First-principles data

| compound | system | functional | mean Cr-O bond length [Å] | shortest intermolecular C-H contact [Å] | shortest intermolecular H-H contact [Å] | shortest intermolecular C-C contact [Å] | shortest intermolecular Cr-C contact [Å] |
|---|---|---|---|---|---|---|---|
| solid Cr(thd)3 | molecular crystal, space group C2/c, 4 formula units per primitive cell, hypothetical packing copied from the Sc analogue, an ordered model of a disordered crystal | rev-vdW-DF2 | 1.955 | 2.71 | 2.22 | 3.41 | 4.39 |